{"formula": "monoclinic GaAlIn2N4", "sg": "Cm", "case": "+1% (100) biaxial strain", "xc": "PBEsol", "lattice constant a [Å]": 12.21, "b-axis lattice constant [Å]": 3.359, "lattice constant c [Å]": 5.865, "crystal density [g/cm^3]": 5.996, "average nearest-neighbor distance [Å]": 1.984, "minimum distance from Ga to its nearest neighbors [Å]": 1.974}
{"formula": "rhombohedral Al2PAs", "sg": "R3m", "xc": "GFN1-xTB (tight binding)", "elastic stiffness constant C44 [GPa]": 29.42, "ν_VRH": 0.290, "empirical Vickers hardness estimate [GPa]": 5.071, "v_L (polycrystal) [km s⁻¹]": 6.056, "aggregate shear-wave velocity V_S [km s⁻¹]": 3.294, "Θ_D (elastic) [K]": 393.8}
{"formula": "trigonal ZnHgCdTe3", "sg": "P3m1", "case": "uniaxial strain ε = +0.8% along [11-20]", "xc": "PET-OMAD-S (machine-learned potential)", "volume per atom [Å³ per atom]": 32.3}
{"formula": "tetragonal Mg4S2TeSe", "sg": "P-4m2", "xc": "PBEsol", "crystal density [g/cm^3]": 2.956, "average nearest-neighbor distance [Å]": 2.522, "lattice constant a [Å]": 4.204, "lattice constant c [Å]": 23.39, "average nearest-neighbor distance at the 4-coordinate Mg site [Å]": 2.564}
{"formula": "MoNiSi4", "sg": "R-3m", "xc": "MACE-MPA-0 (machine-learned potential)", "remark": "doubtful: it relaxed to a cell whose proportions differ from the given one's by over 8%", "bulk elastic modulus [GPa]": 153}
{"formula": "trigonal AlGaSb2", "sg": "P3m1", "case": "-1.5% (11-20) biaxial strain", "xc": "PET-OMat-S (machine-learned potential)", "volume per atom [Å³ per atom]": 29.6}
{"formula": "trigonal AlGaN2", "sg": "P3m1", "xc": "PBEsol", "volume per atom [Å³ per atom]": 10.9}
{"formula": "tetragonal Hg2SeTe", "sg": "P-4m2", "case": "sheared by +3.6% between the [110] and [001] axes", "xc": "Stillinger-Weber (force field)", "elastic strain energy [meV/atom]": 2.472, "shear stress τ [GPa]": 0.718}
{"formula": "Cs2AgAuCl6", "sg": "Fm-3m", "xc": "HSEsol", "calculated energy band gap [eV]": 0.00}
{"formula": "trigonal GeSb2Te4", "xc": "LDA", "volume per atom [Å³ per atom]": 29.8}
{"formula": "PtAuCu2Zn4", "sg": "Pmmm", "xc": "PBEsol", "b-axis lattice constant [Å]": 5.543, "lattice constant c [Å]": 5.575, "crystal density [g/cm^3]": 11.92, "average nearest-neighbor distance [Å]": 2.607}
{"formula": "In2SbCl", "sg": "Pmn21", "case": "+2% uniaxial strain along [010]", "xc": "PBEsol", "elastic strain energy [meV/atom]": 1.384, "uniaxial stress (+ tensile, − compressive) [GPa]": 0.767}
{"formula": "cubic BN", "sg": "F-43m", "case": "+1% (001) biaxial strain", "xc": "PBE0", "calculated energy band gap [eV]": 6.34, "observed": "unstrained BN (zincblende, F-43m): band gap 6.3 eV (single crystal, indirect, band edge emission)"}
{"formula": "trigonal Mo2S2TeSe", "sg": "P3m1", "case": "uniaxial strain ε = -0.5% along [11-20]", "xc": "rev-vdW-DF2", "average strain perpendicular to the loading direction [%]": 0.104}
{"formula": "Y3Sc2In3N8", "sg": "Pm", "xc": "PBE", "lattice constant a [Å]": 6.390, "b-axis lattice constant [Å]": 3.685, "lattice constant c [Å]": 11.16, "crystal density [g/cm^3]": 5.136, "average nearest-neighbor distance [Å]": 2.173, "angle between the a and c axes of the conventional cell [degrees]": 90.11}
{"formula": "monoclinic LiCSe2", "sg": "P21/c", "xc": "SevenNet-0 (machine-learned potential)", "remark": "doubtful: it relaxed to a cell whose proportions differ from the given one's by over 8%", "volume per atom [Å³ per atom]": 19.8}
{"formula": "tetragonal TiCs2BrI5", "sg": "I4mm", "xc": "PET-OMAD-S (machine-learned potential)", "shear modulus (VRH average) [GPa]": 6.61, "E_Hill [GPa]": 16.83, "elastic stiffness constant C11 [GPa]": 23.22, "elastic stiffness constant C12 [GPa]": 5.00, "elastic stiffness constant C13 [GPa]": 9.14, "elastic stiffness constant C33 [GPa]": 18.06}
{"formula": "CuCoOS", "sg": "Cm", "xc": "PBEsol", "crystal density [g/cm^3]": 5.325, "average nearest-neighbor distance [Å]": 1.994, "lattice constant a [Å]": 5.651, "b-axis lattice constant [Å]": 3.246, "lattice constant c [Å]": 6.104, "angle between the a and c axes of the conventional cell [degrees]": 108.2}
{"formula": "monoclinic SiGe5N8", "sg": "Pm", "xc": "PBE+D3(BJ)", "calculated energy band gap [eV]": 2.58}
{"formula": "trigonal GaAl3Cu4O8", "sg": "P-3m1", "xc": "MACE-MPA-0 (machine-learned potential)", "volume per atom [Å³ per atom]": 10.6}
{"formula": "Si2N2O", "sg": "Cmc21", "xc": "LDA", "remark": "without LO-TO splitting", "ω_max(Γ) [cm^-1]": 1051}
{"formula": "trigonal GaAlP2", "sg": "P3m1", "xc": "GFN1-xTB (tight binding)", "volume per atom [Å³ per atom]": 21.9}
{"formula": "rhombohedral AlCuAsBr", "sg": "R3m", "xc": "PBE+D3", "density of states within about 0.2 eV of the Fermi energy [states/eV per atom]": 0.451, "⟨v_F⟩ [10⁵ m/s]": 5.568}
{"formula": "orthorhombic Ni3CoB2", "sg": "Fmm2", "xc": "r2SCAN", "magnetic moment [μ_B/atom]": 0.26}
{"formula": "SnHfSiO6", "sg": "P2", "xc": "PBE0@PBE", "calculated energy band gap [eV]": 5.89}
{"formula": "monoclinic CdSnO2", "sg": "Cm", "case": "33% unlike-species pairs, Cm ordering", "xc": "MACE-MPA-0 (machine-learned potential)", "volume per atom [Å³ per atom]": 19.3}
{"formula": "Sn2TiSe6", "case": "2D form, uniaxial Δa/a_0 = -3%, with a the shortest lattice vector", "xc": "LAK", "E_vac − E_F [eV]": 5.66}
{"formula": "monoclinic SbTaCl8", "sg": "P2", "xc": "LDA", "directional harmonic mean hole mass ⟨1/m_h*⟩⁻¹ [m0]": 1.273}
{"formula": "tetragonal CuLi2NaO2", "sg": "I4mm", "case": "+3% (001) biaxial strain", "xc": "GW (G0W0 from PBE)", "calculated energy band gap [eV]": 4.01}
{"formula": "Ge3Si", "sg": "R3m", "case": "-3% biaxial strain in the (10-10) plane", "xc": "PW91", "remark": "without LO-TO splitting", "ω_max(Γ) [cm^-1]": 403}
{"formula": "Mg2SnSiO6", "sg": "Cm", "case": "on the lattice of Mg2SiGeO6", "xc": "vdW-DF-cx", "electron effective mass m* [m0]": 0.37}
{"formula": "Pb2SnNb3O9", "sg": "P4/mmm", "case": "+3% shear strain between [001] and [100]", "xc": "PBEsol", "average nearest-neighbor distance [Å]": 2.171, "minimum distance from Nb to its nearest neighbors [Å]": 2.007, "longest Nb–X distance (X = first-shell neighbor) [Å]": 2.026}